Computed values

PBEsol+D3(BJ) predicts that the (110) surface of LaSO (Cmce) (13.4 Å film) (remark: doubtful: it includes the strain energy of another functional's geometry) has a surface energy per unit area of 1.31 J/m^2.
PBEsol gives the (11-20) surface of Zn5S2Te3 (R3m) (4.1 Å film) a surface energy per unit area of 0.24 J/m^2.
RPBE predicts that NiPdGeSi(010) surface (Pmc21, #26) (thickness t = 11.8 Å) (remark: doubtful: it includes the strain energy of another functional's geometry) has a surface energy per unit area of 1.19 J/m^2.
EAM (force field) gives the (11-20) surface of FePtNi (P3m1) (4.0 Å film) a surface energy per unit area of 2.54 J/m^2.
PET-OMat-S (machine-learned potential) gives Ga3Co2Ir(110) surface (P4/mmm, #123) (thickness t = 8.3 Å) a surface energy per unit area of 1.26 J/m^2.
PW91 predicts that gallium(III) nitride(10-10) surface (thickness t = 8.4 Å) (remark: doubtful: it includes the strain energy of another functional's geometry) has a surface energy per unit area of 1.51 J/m^2.
PBEsol predicts that HgKSb(11-20) surface (P63/mmc, #194) (thickness t = 4.8 Å) has a surface energy per unit area of 0.39 J/m^2.
PBE predicts that the (010) surface of TaWMo (Fmm2) (6.9 Å film) has a surface energy per unit area of 2.90 J/m^2.
PBEsol gives orthorhombic KO4Cl(001) surface (thickness t = 3.6 Å) a surface energy per unit area of 0.11 J/m^2.
r2SCAN gives TiHfC(010) surface (Cmmm, #65) (thickness t = 3.8 Å) a surface energy per unit area of 2.73 J/m^2.
MACE-MPA-0 (machine-learned potential) gives ordered Mg0.5Zn0.5O(010) surface (Pmmn, #59) (thickness t = 8.5 Å) a surface energy per unit area of 0.71 J/m^2.
PBEsol predicts that rock salt lead(II) telluride(001) surface (Fm-3m, #225) (thickness t = 12.9 Å) has a surface energy per unit area of 0.22 J/m^2.